Simulation summary

1. cubic diamond (carbon), H_C, q = 0, 1 unpaired e⁻, off-site H, n_def = 1 × 10²⁰ cm⁻³, T = 300 K, BTE-RTA: PBEsol (partly with r2SCAN force constants) + T-matrix and Boltzmann transport (remark: the same calculation in r2SCAN missed its lab check; leaves out scattering by the defect's spin or reorientation; from a small supercell, whose images affect the defect strongly) phonon frequency (below which 50% of the heat is carried) 5.4 THz, phonon mean free path (below which 50% of the heat is carried) 930 nm
2. magnesium oxide [No. 225], Mg vacancy, charge state -2, free-carrier scattering neglected, defect concentration 1 × 10²⁰ cm⁻³, T = 300 K, RTA: HSE06 (partly with r2SCAN force constants) + T-matrix and Boltzmann transport (remark: the same calculation in r2SCAN missed its lab check on dopants that give free carriers; the defect's scattering is probably a little low; the change in the bonds probably reaches beyond the atoms calculated; a lower structure may have been missed; this charge state may not be the stable one) phonon frequency (below which 50% of the heat is carried) 5.5 THz, phonon mean free path (below which 50% of the heat is carried) 34 nm